Compound & Symmetry & System & Theory & Density of states within about 0.4 eV of the Fermi level [states/eV per atom] \\
\hline
Ta5MoN6 & P-6 & P substituting for N, 16.7% P & TM & 0.313 \\